Crystal & Symmetry & Method & Bulk modulus B [GPa] \\
\hline
orthorhombic Fe3Co3Pt2 & Pmmm, #47 & EAM (force field) & 177 \\